When IrCr5 (Cmmm, no. 65) is calculated with r²SCAN, the electronic DOS at the Fermi energy is 0.62 per eV per atom.